{"compound": "splitting of surface-bound WBr5 into adsorbed WBr4 and one bromine adatom on the silicon-terminated (112) face of tetragonal WSi2 precovered with 7.2 hydrogen atoms per square nanometer", "system": "surface cell area 1.24 nm²", "method": "RPBE//rev-vdW-DF2", "remark": "the layer rearranges into a higher form than its reference, and a lower one may exist; any barrier to entering the layer is left out; the top lies below the separated reactants or products", "energy of the transition state relative to the gas-phase reactant [eV]": 0.12}
{"compound": "amorphous indium zinc oxide with an atomic In:Zn ratio of 2:1", "system": "O atom (bonded to 2 In and 2 Zn; 2.72 Å from the defect) at interstitial H (charge -1; as H on metal; nearest metals Zn at 1.7 Å, In at 1.9 Å, In at 2.7 Å, In at 3.1 Å and In at 3.2 Å)", "method": "DFT (r2SCAN)", "remark": "such values missed their lab check; a learned potential made the glass; usually not the lowest form at this charge", "quadrupole coupling C_Q of ¹⁷O [MHz]": -2.79, "field-gradient asymmetry η": 0.43}
{"compound": "trigonal Al3Ni2", "space_group": "No. 164", "system": "D5₁₃ structure, (0001)[-12-10] shear, all other stress components relaxed", "method": "RPBE", "remark": "the same calculation in r2SCAN missed its lab check; the indices depend on the axes' setting, which may be turned 180° about c from the usual one", "ideal shear strength (first peak of the true stress) [GPa]": 12.5}
{"compound": "luzonite Ga0.75Al0.25As", "system": "La incorporated on the Ga sublattice (La_{Ga}), ordered alloy, under the most favorable growth conditions for the defect, Δμ_La = -2.77 eV and Δμ_Ga = -0.02 eV relative to the elemental phases", "method": "r²SCAN with HSE06 band edges", "remark": "not converged with the cell's size; the defect may not keep this charge in a larger cell; not checked against measurements", "formation energy with Fermi level at valence band top (charge +2) [eV]": 3.51, "formation energy with Fermi level at valence band top (charge -1) [eV]": 5.12}
{"compound": "C", "space_group": "Fd-3m", "system": "N on C's site next to Sn on C's site, charge 0, spin 1/2, about Cs symmetry, nucleus: C with 4 C at 1.53 to 1.55 Å, 2.34 Å from the atom with the most spin, mean of 2 alike", "method": "r²SCAN on HSE06 geometries", "remark": "in a test radical the isotropic part was over 25% off the all-electron value", "isotropic ¹³C hyperfine coupling a [MHz]": 43.9, "axial ¹³C hyperfine coupling b (A∥ = a + 2b) [MHz]": 3.75}
{"compound": "H in place of one Mo atom in the top plane of the Mo(100) surface", "system": "H sits at the side of the vacancy, whose formation is included", "method": "rev-vdW-DF2", "remark": "this method missed its lab check on pure metals; metastable, as the impurity lies lower away from the site", "substitution energy (H taken from gaseous ½ H2, Mo returned to solid Mo) [eV]": -0.09, "segregation energy (from the like site 4.6 Å deep, negative if this site is favored) [eV]": -3.00}
{"compound": "amorphous gallium zinc oxide with an atomic Ga:Zn ratio of 2:1", "system": "O atom (bonded to 2 Ga and 1 Zn; 3.98 Å from the defect) at interstitial H (charge -1; as a hydroxyl; nearest metals Ga at 2.4 Å, Zn at 2.5 Å, Zn at 3.1 Å, Ga at 3.1 Å and Zn at 3.2 Å)", "method": "DFT (r2SCAN)", "remark": "such values missed their lab check; a learned potential made the glass; it may ionize in a larger cell; metals trap two of the electrons", "quadrupole coupling C_Q of ¹⁷O [MHz]": 5.07, "field-gradient asymmetry η": 0.78}
{"compound": "hexagonal Si2Ta", "space_group": "No. 180", "system": "N_{i} diffusion, slowest direction, parallel to [001]", "method": "RPBE + harmonic transition-state theory on rescaled r²SCAN geometries and vibrations", "remark": "not checked against measurements; a lower path may have been missed", "log10 of the diffusivity in m²/s (100 °C)": -19.1, "log10 of the diffusivity in m²/s (400 °C)": -13.2, "log10 of the diffusivity in m²/s (800 °C)": -10.5, "activation energy of diffusion (Arrhenius slope at 400 °C) [eV]": 0.98, "log10 of the diffusion prefactor D0 in m²/s (400 °C)": -5.9}
{"compound": "TaC", "space_group": "Fm-3m", "system": "free-standing 1.93 nm thick (111) film, 15 atomic layers, both faces Ta-terminated, 300 K, current along [10-1]", "method": "PBEsol on rescaled r²SCAN geometries", "remark": "not checked against measurements", "ballistic conductance per width (Fermi level shifted by -0.2 eV) [G₀/nm]": 14.8, "ballistic conductance per width (Fermi level shifted by -0.1 eV) [G₀/nm]": 15.4, "ballistic conductance per width (Fermi level shifted by +0.1 eV) [G₀/nm]": 13.3, "ballistic conductance per width (Fermi level shifted by +0.2 eV) [G₀/nm]": 13.8}
{"compound": "bare β-Ga2O3(010)", "system": "surface Ga atom (bonded to 3 O, and to C of the adsorbate; 0.3 Å above the adsorbate-free surface's top heavy atom) beside reacted AlMe2(OiPr) (split into C4H10AlO (on Ga and O) and CH3 (on Ga)), coverage 0.73 per nm²", "method": "r²SCAN ΔSCF on r²SCAN+rVV10 geometries", "remark": "its lab check passed, but had no case like this; the surface is metastable, as it has a lower form; its calibration, in a metal, may not carry over; other products may be lower", "core-level Ga 2p3/2 binding energy (from the vacuum level of the adsorbate-free surface, calibrated to one measured line) [eV]": 1123.10}
{"compound": "Zn(Me-amd) dissociation on Co(0001) (Zn(Me-amd)* → Zn* + Me-amd*)", "system": "Me-amd: N,N'-dimethylacetamidinate", "method": "rev-vdW-DF2", "remark": "this method puts whole depositions too far uphill", "reaction energy (each species adsorbed separately) [eV]": -0.47}
{"compound": "the aqueous cleavage of the Si-H bond of Si(SiH3)F2-H (a cluster model of silicon) by HF with H3O⁺", "system": "3 further explicit waters, etchant at 1 mol/L, its parts already together, associative path", "method": "ωB97M-V/SMD//B3LYP-D4", "remark": "this method missed its lab check; the change with temperature is unreliable", "Gibbs energy barrier at 80 °C (largest rise from the reactants or any minimum reached first) [kJ/mol]": 76.5, "log10 of the Eyring rate per bond in s⁻¹ (80 °C, 1 mol/L of preassociated etchant)": 1.6}
{"compound": "clean amorphous HfO2 after replacing O with 2 Cl at 0.8 nm⁻²", "system": "recoil ejection of HfCl from the surface, single trajectory, E_recoil = 20.46 eV, HfCl with its bridging ligands kicked collectively along the outward normal, 5 Hf–O + 1 Cl–Hf bonds to the surface, Hf depth 1.50 Å below the top atom, cell area 1.19 nm², 0 K", "method": "r²SCAN molecular dynamics", "remark": "a learned potential made the glass", "angle of its flight from the normal (as the HfClO2 comes clear) [degrees]": 34, "kinetic energy of its lateral motion (as the HfClO2 comes clear) [eV]": 0.74, "kinetic energy of its rotation and vibration (as the HfClO2 comes clear) [eV]": 1.42, "kinetic energy of the slab (as the HfClO2 comes clear) [eV]": 1.99, "largest displacement in the slab (as the HfClO2 comes clear) [Å]": 0.89}
{"compound": "amorphous indium zinc oxide with an atomic In:Zn ratio of 1:2", "system": "Zn atom (bonded to 4 O at 1.95 to 2.03 Å), sample 5, generated by quenching, no defect introduced", "method": "DFT (r2SCAN)", "remark": "such values missed their lab check; a learned potential made the glass", "quadrupole coupling C_Q of ⁶⁷Zn [MHz]": 22.6, "field-gradient asymmetry η": 0.62}
{"compound": "reaction Ru(MeCp)2* → Ru(cyclo[C(CH2)CHCHCHCH])(MeCp)* + H* on Ru(0001) precovered with 7.5 O per nm²", "system": "surface cell area 1.59 nm²", "method": "r²SCAN+rVV10//rev-vdW-DF2", "remark": "the same calculation in rev-vdW-DF2 missed its lab check on clean surfaces' barriers; the barrier may be too high, as the path starts above the reactants' lowest state", "activation barrier from the adsorbed reactant [eV]": 0.83, "energy of the transition state less that on the clean surface, both relative to the gas [eV]": 0.40}
{"compound": "Si-I", "system": "Au–Sn defect pair (Au_{Si}–Sn_{Si}), most stable geometry for each charge state", "method": "DFT (r2SCAN)", "remark": "the spin is unsure", "relaxation volume (charge +1, Fermi level at the valence band top) [Å³]": 13.8, "relaxation volume (charge +1, Fermi level at the conduction band bottom) [Å³]": 11.0, "slope of the formation energy with tensile biaxial strain in the (001) plane (charge +1, Fermi level at the valence band top, minimum over orientations) [meV/%]": -164, "slope of the formation energy with tensile biaxial strain in the (001) plane (charge +1, Fermi level at the valence band top, maximum over orientations) [meV/%]": 10, "slope of the formation energy with tensile strain under uniaxial stress along [110] (charge +1, Fermi level at the valence band top, minimum over orientations) [meV/%]": -128, "slope of the formation energy with tensile strain under uniaxial stress along [110] (charge +1, Fermi level at the valence band top, maximum over orientations) [meV/%]": 15}
{"compound": "h-BN-like Zn0.67Mg0.33O with 2.08% Zr and 2.08% compensating vacancies on the cation sublattice, constrained to be planar", "system": "zero stress, one Zn30Mg16ZrO48 special quasirandom structure (SQS)", "method": "r²SCAN+rVV10", "effective coordination number of O": 4.5, "mean bond length of O [Å]": 2.027}
{"compound": "O interstitial near the amorphous Al2O3/amorphous SiO2 interface", "system": "located 5.6 Å inside the amorphous SiO2 layer from interface 1, coordinated by 1 O + 1 Si at charge +1 and by 2 Si at charge -2", "method": "hybrid DFT (HSE06)", "remark": "one site in one model; not converged with the cell's size; this method missed its lab check", "transition level above valence band of amorphous SiO2 (0/-2) [eV]": 3.92, "transition level below conduction band of amorphous SiO2 (0/-2) [eV]": 3.56}
{"compound": "a shorted capacitor of tetragonal (P4mm) PbZr0.5Ti0.5O3 (001) between Cu(001) electrodes", "system": "16 cation planes thick, ending in (Zr,Ti)O2 below and PbO above, ordered alloy, fcc Cu strained to fit the film, single domain, polarized toward the top interface", "method": "RPBE on r²SCAN+rVV10 geometries", "remark": "not checked against measurements", "out-of-plane electric field in the film (negative if it opposes the polarization) [MV/cm]": -1.4}
{"compound": "bare Ni(111)", "system": "ordered monolayer of the carboxylic acid C9H18O2 (R-COOH → RCOO* + ½ H2, R = octyl)", "method": "rev-vdW-DF2", "remark": "not checked against measurements; a small difference, which magnifies errors", "reaction energy per added molecule (on going from 3.85 to 4.81 per nm², negative if favourable) [eV]": -1.5, "reaction energy per added molecule (on going from 4.81 to 5.50 per nm², negative if favourable) [eV]": -0.9}
{"compound": "surface reaction HCOOH(ads) → HCOO(ads) + H(ads) on Rh(111) precovered with 1.9 ethylcyclopentadienyl groups per nm²", "system": "surface cell area 1.57 nm²", "method": "optB88-vdW//rev-vdW-DF2", "remark": "the same calculation in rev-vdW-DF2 missed its lab check on clean surfaces' barriers; the clean surface's cell may differ in width", "energy of the transition state less that on the clean surface, both relative to the gas [eV]": -0.20}
{"compound": "gas-phase reaction between Al(CH3)2Cl and NH2 yielding Al(CH2)(CH3)Cl and NH3 by abstraction", "method": "ωB97X-D3(BJ)", "activation entropy at 298 K and 1 bar (from separated reactants, doublet path) [J/(mol K)]": -157.7, "zero-point contribution to the activation enthalpy (from separated reactants, doublet path) [kJ/mol]": 3.5}
{"compound": "wurtzite OZn", "system": "Mn incorporated on the Zn sublattice (Mn_{Zn}), charge 0, spin 5/2, about C3v symmetry, nucleus: O with 4 Zn at 1.97 to 1.99 Å, 3.21 Å from the atom with the most spin", "method": "r²SCAN on HSE06 geometries", "remark": "in a test radical the isotropic part was over 25% off the all-electron value", "isotropic ¹⁷O hyperfine coupling a [MHz]": -0.76, "axial ¹⁷O hyperfine coupling b (A∥ = a + 2b) [MHz]": -0.40}
{"compound": "amorphous In-Ga-Zn oxide (In:Ga:Zn = 1:1:2)", "system": "Zn atom (bonded to 4 O; 3.48 Å from the defect) at an O vacancy holding one H (charge -1; as H on metal; the missing O was bonded to 2 In and 2 Zn; nearest metals Zn at 1.9 Å, In at 2.1 Å, Zn at 2.7 Å, In at 3.0 Å and Ga at 3.2 Å)", "method": "LAK on r²SCAN geometries", "remark": "such values missed their lab check; a learned potential made the glass; metals trap two of the electrons, and in HSE06 such forms are almost never as stable as charge +1", "quadrupole coupling C_Q of ⁶⁷Zn [MHz]": -24.1}